Calculated properties

We ran r²SCAN+rVV10 on Ga<sub>4</sub>O<sub>2</sub>C<sub>4</sub>N<sub>8</sub> [#9] and found that its density is 3.85 g/cm³, its energy above competing phases is 85 meV/atom and its cohesive energy is 5.37 eV/atom.

We ran r²SCAN+rVV10 on SnZr<sub>2</sub>MgO<sub>6</sub> [#7] and found that its density is 5.30 g/cm³, its energy above competing phases is 73 meV/atom and its cohesive energy is 6.54 eV/atom.

We ran r²SCAN+U on MoAlLi<sub>2</sub>O<sub>4</sub> [#166] and found that its density is 4.90 g/cm³, its energy above competing phases is 122 meV/atom and its states at Fermi level is 0.11 per eV per atom.

We ran DFT-r2SCAN on AuMnGe [#63] and found that its density is 10.61 g/cm³, its energy above competing phases is 206 meV/atom, its cohesive energy is 3.53 eV/atom and its states at Fermi level is 0.31 per eV per atom.

We ran DFT-r2SCAN on Fe<sub>2</sub>ThGeC [#99] and found that its density is 8.49 g/cm³, its energy above competing phases is 244 meV/atom, its cohesive energy is 5.48 eV/atom and its states at Fermi level is 0.37 per eV per atom.

We ran DFT-r2SCAN on In<sub>5</sub>C<sub>3</sub> [#164] and found that its density is 5.53 g/cm³, its cohesive energy is 4.26 eV/atom and its states at Fermi level is 0.31 per eV per atom.

When KNaTiF6 [P4/nmm] is calculated with DFT-r2SCAN, the density is 2.62 g/cm³, the energy above competing phases is 0 meV/atom and the cohesive energy is 4.82 eV/atom.

We ran DFT-r2SCAN on FeSi<sub>3</sub> [#2] and found that its density is 4.17 g/cm³, its energy above competing phases is 120 meV/atom, its cohesive energy is 4.76 eV/atom and its states at Fermi level is 0.15 per eV per atom.

When TiMoC2 [P63/mmc] is calculated with DFT-r2SCAN, the density is 6.91 g/cm³, the energy above competing phases is -5 meV/atom, the cohesive energy is 7.01 eV/atom and the states at Fermi level is 0.08 per eV per atom.

When Sn<sub>3</sub>AlAg<sub>2</sub>Ge<sub>3</sub> [#51] is calculated with DFT-r2SCAN, the density is 6.09 g/cm³, the energy above competing phases is 58 meV/atom and the states at Fermi level is 0.11 per eV per atom.

When W2MoN3 [P-62m] is calculated with DFT-r2SCAN, the density is 13.78 g/cm³, the cohesive energy is 6.24 eV/atom and the states at Fermi level is 0.508 per eV per atom.

When PtTcO4 [I41md] is calculated with DFT-r2SCAN, the density is 8.98 g/cm³, the energy above competing phases is 15 meV/atom and the cohesive energy is 4.99 eV/atom.

When MgVBe2 [P3m1] is calculated with DFT-r2SCAN, the density is 2.95 g/cm³, the energy above competing phases is 394 meV/atom, the cohesive energy is 3.29 eV/atom and the states at Fermi level is 0.53 per eV per atom.

When Hg<sub>3</sub>Ge<sub>4</sub> [#164] is calculated with r²SCAN+rVV10, the density is 8.60 g/cm³, the cohesive energy is 2.58 eV/atom and the states at Fermi level is 0.188 per eV per atom.

When Mn3Ge7 [Im-3m] is calculated with DFT-r2SCAN, the density is 7.09 g/cm³, the energy above competing phases is 274 meV/atom, the cohesive energy is 3.50 eV/atom and the states at Fermi level is 0.45 per eV per atom.

We ran r²SCAN+rVV10 on WSc<sub>2</sub>Te<sub>5</sub> [#1] and found that its density is 6.60 g/cm³, its energy above competing phases is 30 meV/atom, its cohesive energy is 4.58 eV/atom and its states at Fermi level is 0.14 per eV per atom.

When D024 Pt<sub>3</sub>Hf [#194] is calculated with DFT-r2SCAN, the density is 19.70 g/cm³, the energy above competing phases is -148 meV/atom, the cohesive energy is 7.00 eV/atom and the states at Fermi level is 0.09 per eV per atom.

When Rh<sub>6</sub>CoFe<sub>7</sub> [#148] is calculated with DFT-r2SCAN, the density is 9.65 g/cm³, the energy above competing phases is 38 meV/atom, the cohesive energy is 5.20 eV/atom and the states at Fermi level is 0.52 per eV per atom.

When Ru<sub>2</sub>MgTe<sub>5</sub> [#4] is calculated with r²SCAN+rVV10, the density is 7.36 g/cm³, the energy above competing phases is 57 meV/atom and the cohesive energy is 3.98 eV/atom.

We ran DFT-r2SCAN on Al<sub>2</sub>Ru<sub>3</sub>MnZr<sub>6</sub>O<sub>2</sub> [#166] and found that its density is 7.49 g/cm³, its energy above competing phases is 16 meV/atom, its cohesive energy is 6.22 eV/atom and its states at Fermi level is 0.59 per eV per atom.

When RuNa<sub>4</sub>O<sub>4</sub> [#87] is calculated with DFT-r2SCAN, the density is 3.63 g/cm³, the energy above competing phases is 45 meV/atom and the cohesive energy is 3.89 eV/atom.

When Ni<sub>2</sub>NbAs<sub>3</sub> [#194] is calculated with r²SCAN+rVV10, the density is 7.97 g/cm³, the energy above competing phases is 3 meV/atom, the cohesive energy is 4.78 eV/atom and the states at Fermi level is 0.36 per eV per atom.

We ran r²SCAN+rVV10 on GaCuGeP<sub>3</sub> [#3] and found that its density is 4.44 g/cm³, its energy above competing phases is 42 meV/atom, its cohesive energy is 3.88 eV/atom and its states at Fermi level is 0.11 per eV per atom.

When RuTlO<sub>3</sub> [#148] is calculated with DFT-r2SCAN, the density is 7.00 g/cm³ and the cohesive energy is 4.43 eV/atom.

We ran DFT-r2SCAN on Zn<sub>5</sub>O<sub>4</sub> [#82] and found that its density is 6.15 g/cm³, its energy above competing phases is 70 meV/atom and its cohesive energy is 3.47 eV/atom.

When Cu4ErGe4Y3 [#156] (spin polarization neglected) is calculated with r²SCAN+rVV10, the density is 7.29 g/cm³ and the states at Fermi level is 0.183 per eV per atom.

We ran r²SCAN+rVV10 on AlRuFeTa [#216] and found that its density is 11.17 g/cm³ and its cohesive energy is 6.45 eV/atom.

When CaIn3Ge4 [P3m1] is calculated with DFT-r2SCAN, the density is 5.59 g/cm³, the energy above competing phases is 34 meV/atom, the cohesive energy is 3.30 eV/atom and the states at Fermi level is 0.19 per eV per atom.

When B<sub>6</sub>Sb [#166] is calculated with r²SCAN+rVV10, the density is 4.30 g/cm³ and the cohesive energy is 5.80 eV/atom.

We ran DFT-r2SCAN on VCrKOS<sub>2</sub> [#74] and found that its density is 3.42 g/cm³, its energy above competing phases is 6 meV/atom and its cohesive energy is 4.57 eV/atom.

We ran DFT-r2SCAN on Mg<sub>6</sub>As [#11] and found that its density is 2.34 g/cm³, its energy above competing phases is 47 meV/atom, its cohesive energy is 2.11 eV/atom and its states at Fermi level is 0.26 per eV per atom.

When Nb<sub>2</sub>O<sub>3</sub> [#167] is calculated with DFT-PBEsol, the density is 6.82 g/cm³, the energy above competing phases is 172 meV/atom and the states at Fermi level is 0.91 per eV per atom.